We ran r2SCAN meta-GGA on a defect pair of a Si monovacancy and a S-for-O substitution in alpha-quartz silica (P3$_2$21, No. 154) (charge -2) and found that its Bader charge of O (one atom 1.1 Å from the defect's centre) is -1.59 e, its Bader charge of O (one atom 1.8 Å from the defect's centre) is -1.35 e, its Bader charge of Si (one atom 1.9 Å from the defect's centre) is 3.13 e, its Bader charge of Si (one atom 2.4 Å from the defect's centre) is 3.22 e, its Bader charge of O (one atom 2.4 Å from the defect's centre) is -1.54 e and its Bader charge of O (one atom 2.9 Å from the defect's centre) is -1.62 e.

When a defect pair of a Li-for-Zn substitution and an Al-for-Zn substitution in IGZO (P2/m, No. 10) (Ga and Zn ordered in rows, charge 0) is calculated with r2SCAN meta-GGA, the Bader charge of O (one atom 3.3 Å from the defect's centre, the higher in value of 2 sorts there) is -1.30 e, the Bader charge of Zn (mean over 2 atoms 3.6 Å from the defect's centre) is 1.33 e, the Bader charge of O (mean over 2 atoms 4.2 Å from the defect's centre) is -1.30 e and the Bader charge of Zn (one atom 4.9 Å from the defect's centre) is 1.33 e.

We ran r2SCAN meta-GGA on an Au-for-Hf substitution in monoclinic hafnia (P2$_1$/c, No. 14) (charge +1) and found that its Bader charge of O (one atom 2.0 Å from the defect's centre, the lower in value of 2 sorts there) is -1.14 e, its Bader charge of O (mean over 3 atoms 2.0 Å from the defect's centre, the higher in value of 2 sorts there) is -1.04 e, its Bader charge of O (mean over 2 atoms 2.1 Å from the defect's centre) is -1.14 e, its Bader charge of O (one atom 2.8 Å from the defect's centre) is -1.29 e, its Bader charge of Hf (one atom 3.2 Å from the defect's centre) is 2.65 e and its Bader charge of Hf (mean over 3 atoms 3.4 Å from the defect's centre) is 2.65 e.

We ran r2SCAN on r2SCAN+rVV10 geometries on a surface O atom (bonded to 2 Al, and to W of the adsorbate; 0.6 Å above the adsorbate-free surface's top heavy atom) beside intact adsorbed WF6 on bare (0001) surface of α-Al$_2$O$_3$ (coverage 0.73 per nm²) (remark: partly dissociated, with a bond stretched by over 18%; at best metastable, as a reacted form is lower; a bond of the surface opens) and found that its Bader charge of O (ground state) is -1.27 e.

When a defect pair of a F-for-O substitution and an Al-for-Ga substitution in monoclinic gallium(III) oxide (charge +1, on the Ga site with 6 O at 1.94 to 2.07 Å and the O site with 3 Ga at 1.84 to 1.94 Å) is calculated with r2SCAN meta-GGA, the Bader charge of O (one atom 3.1 Å from the defect's centre) is -1.29 e, the Bader charge of O (mean over 2 atoms 3.2 Å from the defect's centre) is -1.30 e, the Bader charge of Ga (one atom 3.7 Å from the defect's centre) is 2.00 e, the Bader charge of O (one atom 3.8 Å from the defect's centre) is -1.28 e, the Bader charge of Ga (one atom 3.8 Å from the defect's centre) is 2.00 e and the Bader charge of O (one atom 4.0 Å from the defect's centre) is -1.30 e.